Computed values

| Compound | Space group | Functional | Remark | Result | lab value |
|---|---|---|---|---|---|
| Ba₂Mg₂P₂O | I4/mmm, tetragonal | HSE | without LO-TO splitting | highest zone-center phonon frequency 411 cm-1 | - |
| BaPdCuGa | R3m, rhombohedral | HSE | - | density of states within about 0.2 eV of the Fermi level 0.542 states/eV per atom; mean Fermi velocity 5.942 10⁵ m/s; shear modulus (Hill average) 19.26 GPa; Young's modulus (Hill average) 51.54 GPa; elastic constant C11 107.6 GPa; elastic constant C12 52.33 GPa | - |
| Nb₄Rh₄SbP₃ | P4̄3m, cubic | r²SCAN | doubtful: two programs disagree under PBEsol | density of states within about 0.4 eV of the Fermi level 0.824 states/eV per atom | - |
| Ti₃Al | Fmmm, orthorhombic | HSE | - | calculated band gap 0.00 eV | Ti3Al (P63/mmc): band gap 0 eV (metallic, no gap) |